Calculated properties

| Compound | Space group | Case | Theory | Remark | Result | experimental value |
|---|---|---|---|---|---|---|
| AgCuI2 (silver copper iodide) | P3m1, no. 156 | neutral Cu-on-Ag antisite (Cu_Ag), 36-atom cell, from the pure elements | r²SCAN+rVV10 | - | E_form 0.16 eV | - |
| ferrite (iron) | - | (001) facet, 7.1 Å film | PBE | - | surface energy 2.51 J/m^2 | Fe (δ, Im-3m): mean surface energy 2.08 J/m² (solid at melting point) |
| LiPt3CdZn3 intermetallic | P-4m2, no. 115 | neutral missing Zn atom (v_Zn) (next to 4 Cd, 4 Pt and 4 Zn), 32-atom cell, from the pure elements | PBEsol | - | E_form 0.70 eV | - |
| PbSb2O6-type CaSb2O6 | P-31m | (11-20) surface, 10.5 Å film | r2SCAN | doubtful: it includes the strain energy of another functional's geometry | surface energy 1.52 J/m^2 | - |